an O vacancy with added H and Cl near the interface of nitrided SiO2 on the polar faces of 4H-SiC, 0.9 Å into the amorphous SiO2 from interface 1, the Si face, (0001), of 4H-SiC against nitrided SiO2 by DFT (r2SCAN) (remark: one site in one model; not checked against measurements) => Eb (>0 bound, free-atom H and Cl reference), q = 0 conserved 6.31 eV, binding energy (positive if bound) relative to a free H atom and a free Cl atom (Fermi level at the VBM of 4H-SiC) 6.31 eV, binding energy (positive if bound) relative to a free H atom and a free Cl atom (Fermi level at mid-gap of 4H-SiC) 6.31 eV, binding energy (positive if bound) relative to a free H atom and a free Cl atom (Fermi level at the CBM of 4H-SiC) 6.31 eV